Task: estimate the RPBE//r2SCAN+rVV10 result for the ligand transfer F* + SiCl2(CH3)2 → Cl* + SiFCl(CH3)2, which hands Cl to a top Al atom (originally bonded to 3 O and 3 F) on (0001) surface of fluorinated α-Al₂O₃, 15.3 F atoms/nm² (1.37 nm² cell) (remark: r2SCAN+rVV10 missed its lab check on barriers; a surface atom is also pulled from its site; the product has a lower form).
Answer: overall barrier (largest rise from any state to a later one, desorption included) 3.78 eV

Q: What does scalar-relativistic r2SCAN give for the Sc–Sc pair (neutral atoms, isolated) (lowest electronic state found)?
A: The highest occupied orbital energy (1.1 Å apart) is -3.26 eV, the highest occupied orbital energy (1.2 Å apart) is -2.61 eV, the highest occupied orbital energy (1.3 Å apart) is -2.23 eV, the highest occupied orbital energy (1.4 Å apart) is -2.03 eV, the highest occupied orbital energy (1.5 Å apart) is -1.96 eV and the highest occupied orbital energy (1.6 Å apart) is -2.83 eV.

Task: estimate the r2SCAN+rVV10 result for a V_S defect in the vicinity of the interface between hBN and the MoS₂ monolayer (1.5 Å into the monolayer MoS2 from interface 2, at a site bonded to 3 Mo, Fermi level at the VBM of monolayer MoS2, against orthorhombic S8) (remark: one site in one model; includes a wider rearrangement of the stack; not converged with the cell's size; not checked against measurements).
Answer: formation energy (charge 0) 3.06 eV

Q: What does ωB97M-V//ωB97X-D3(BJ) give for gas-phase fragmentation of the ZrCl₂(NH₂)₂⁻ anion to ZrCl₂(NH₂)⁻ and neutral NH₂ (remark: not checked against measurements)?
A: The dissociation energy at 0 K is 3.82 eV.